Task: estimate the PET-OMat-S+D3(BJ) (machine-learned potential) result for Br2NbTe2 (space group P-1) (under biaxial strain of +4.5% in the (001) plane, other dimensions fixed).
Answer: energy difference ΔE with respect to the unstrained lattice 31.74 meV per atom and mean in-plane stress (negative in compression) 3.587 GPa

Q: What does r2SCAN give for In5GaAl2O12 (space group P1) (+3% biaxial strain in the (100) plane)?
A: The energy difference ΔE with respect to the unstrained lattice is 15.43 meV per atom and the mean in-plane stress (negative in compression) is 6.824 GPa.

Q: What does r2SCAN give for K2MgNa2P4Zn3 (space group Fmm2) (uniaxially strained by +3% along [100])?
A: The energy difference ΔE with respect to the unstrained lattice is 4.433 meV per atom and the uniaxial stress (tension positive) is 2.116 GPa.

Task: estimate the SevenNet-l3i5+D3(BJ) (machine-learned potential) result for InAlPSb (space group Pmm2) (-1% biaxial strain in the (001) plane).
Answer: energy difference ΔE with respect to the unstrained lattice 1.369 meV per atom and mean in-plane stress (negative in compression) -0.815 GPa